Simulation summary

* HfZrO4 (HZO) (Pc), Sr_Hf-N_O complex, polar orthorhombic phase, Hf and Zr in alternate (001) planes, charge +2, spin 1/2, on the O site with 2 Hf and 1 Zr at a mean 2.11 Å, about C1 symmetry, nucleus: Sr with 7 O at 2.26 to 2.79 Å and 1 N at 2.53 Å, part of the defect, 2.53 Å from the atom with the most spin: HSE06 (remark: the isotropic part lacks core polarization) isotropic hyperfine interaction constant A_iso for ⁸⁷Sr 1.80 MHz, axial part (A∥ − A_iso)/2 of the ⁸⁷Sr hyperfine interaction -0.57 MHz